First-principles data

crystal, system, method, remark, E_form at the VBM (q = +5) [eV]
4H-SiC, "point defect Ba_{C}, Wyckoff site 2b, CN = 4 (Si), d_avg = 1.88 Å, elemental reservoirs", HSE06, an unsure finite-size correction; not checked against measurements, 7.28